{"formula": "AlN", "xc": "revPBE+D3(BJ)", "calculated energy band gap [eV]": 4.36, "measured": "band gap 6.2 eV (2H, direct)"}
{"formula": "ordered ZnS0.1Se0.8Te0.1", "sg": "Cm, #8", "xc": "PBE0@PBE", "calculated energy band gap [eV]": 2.67}
{"formula": "ordered TiS0.25Se1.75", "case": "nanosheet", "xc": "HSE06", "calculated energy band gap [eV]": 0.00}
{"formula": "ordered Ge0.5Sn0.5S0.5Se1.5", "case": "nanosheet", "xc": "HSEsol", "calculated energy band gap [eV]": 0.85}
{"formula": "ordered Hf0.25Zr0.75O2", "sg": "Amm2, #38", "case": "under uniaxial strain of +2.25% in the [010] direction, other dimensions fixed", "xc": "HSE06@PBE", "calculated energy band gap [eV]": 5.97}
{"formula": "Zn2PCl", "sg": "P-6m2", "xc": "LDA", "calculated energy band gap [eV]": 0.00}
{"formula": "AlBiO4", "sg": "P3221, #154", "xc": "HSE06@PBE", "calculated energy band gap [eV]": 2.81}
{"formula": "CdI2", "case": "nanosheet", "xc": "HSE06", "calculated energy band gap [eV]": 3.52}
{"formula": "Co5Ni3SiGe3", "sg": "P3m1, #156", "case": "12 GPa", "xc": "RPBE", "calculated energy band gap [eV]": 0.00}
{"formula": "CdSrF2I2", "sg": "R-3m, #166", "xc": "PBEsol", "calculated energy band gap [eV]": 2.15}
{"formula": "HfSnSi2O8", "sg": "I-4m2, #119", "case": "-0.5% [001] uniaxial strain", "xc": "HSE06@PBE", "calculated energy band gap [eV]": 4.79}
{"formula": "ordered W0.5Mo0.5S2", "case": "nanosheet", "xc": "GFN1-xTB (tight binding)", "calculated energy band gap [eV]": 1.69}